Computed values

DFT (r2SCAN) run on InGaZnO₄ (amorphous, low density, 5.53 g/cm³), O atom (of a hydroxyl; neighbours In at 2.10 Å (which has 6 O), In at 2.23 Å (4 O); H at 0.974 Å; 0.97 Å from the defect) at interstitial H (charge -1; as a hydroxyl; nearest metals In at 2.6 Å, In at 2.7 Å, In at 2.9 Å, Ga at 3.1 Å and In at 3.3 Å) (remark: not checked against measurements; a learned potential made the glass; metals trap two of the electrons, and in HSE06 such forms are almost never as stable as charge +1; without the cell's charged background, about 0.2 eV higher per unit of positive charge; with the core hole its sign may differ) finished: initial-state contribution to the O 1s binding energy shift from the average over O atoms in the defect-free film = -0.14 eV, O 1s binding energy shift without final-state effects, relative to the same atom in the absence of the defect = 0.11 eV